{"formula": "Bi2Sb2SeTe4S", "case": "freestanding sheet", "xc": "r2SCAN+D3(BJ)", "remark": "doubtful", "ionization potential [eV]": 5.68}
{"formula": "orthorhombic SiSe2", "sg": "Ibam", "case": "neutral Se vacancy, 36-atom cell, Si-rich", "xc": "r2SCAN+D3(BJ)", "ΔE_f [eV]": 1.59}